Simulation summary

- La₃Sr₃Si₄ in Amm2, No. 38: r2SCAN density of states at the Fermi level 0.23 per eV per atom